First-principles data

compound; symmetry; case; functional; a_iso(¹⁷O) [MHz]; electron–nuclear dipolar coupling constant T for ¹⁷O (A∥ = A_iso + 2T) [MHz]; ¹⁷O quadrupolar coupling constant C_Q [MHz]; electric field gradient asymmetry parameter; site spin magnetisation (Voronoi-cell integration) [electrons]; site-projected net spin of s character (PAW sphere) [electrons]
alpha-quartz SiO2; P3221; Y on Si's site, charge 0, spin 1/2, about C1 symmetry, nucleus: O with 1 Si at 1.58 Å and 1 Y at 2.07 Å, 2.83 Å from the atom with the most spin; HSE06; -9.13; -4.72; -2.49; 0.20; 0.026; 0.001